Computed values

Q: What does DFT-r2SCAN give for the (115) surface of Mo1 W2 (Fmmm)?
A: The WF is 4.48 eV.

Task: estimate the DFT-r2SCAN result for the (114) surface of Ni3Si (I4/mmm) (no spin).
Answer: WF 4.90 eV

Q: What does r²SCAN+rVV10 give for the (01-12) surface of C1 Sc2 (P-3m1)?
A: The WF is 3.15 eV.

Q: What does DFT-r2SCAN give for the (105) surface of Co1 Mo4 Ta5 (P4/mmm)?
A: The WF is 4.63 eV.

Q: What does DFT-r2SCAN give for the (02-21) surface of Mn1 Ta2 V3 (R-3m) (nonmagnetic calculation)?
A: The WF is 4.39 eV.

Task: estimate the DFT-r2SCAN result for the (010) surface of Cu1 Fe2 Pd6 (Fmmm).
Answer: WF 4.70 eV

Task: estimate the DFT-r2SCAN result for the (21-30) surface of B1 Hf5 Pb3 (P6_3/mcm).
Answer: WF 4.32 eV

Task: estimate the DFT-r2SCAN result for the (103) surface of ThCr2Si2-type SmCo2Si2 (nonmagnetic calculation).
Answer: WF 3.98 eV

Task: estimate the DFT-r2SCAN result for the (110) surface of Pd1 Y3 (Pnma).
Answer: WF 3.35 eV

Q: What does r²SCAN+rVV10 give for the (110) surface of C2 O1 Zr8 (C2/m)?
A: The WF is 3.42 eV.

Q: What does DFT-r2SCAN give for the (11-21) surface of Cu2ZrSn (P63/mmc)?
A: The WF is 4.28 eV.

Q: What does DFT-r2SCAN give for the (001) surface of TiB (Pnma)?
A: The WF is 3.52 eV.

Task: estimate the r²SCAN+rVV10 result for the (114) surface of As1 Ti1 Zr1 (I4/mmm).
Answer: WF 3.62 eV

Q: What does DFT-r2SCAN give for the (100) surface of Hf1 In1 Rh2 (I4/mmm)?
A: The WF is 4.24 eV.

Task: estimate the DFT-r2SCAN result for the (111) surface of Fe1 Mo4 Ta5 (P4/mmm).
Answer: WF 4.49 eV

Q: What does DFT-r2SCAN give for the (110) surface of Pb1 Sn7 (P-43m)?
A: The WF is 4.11 eV.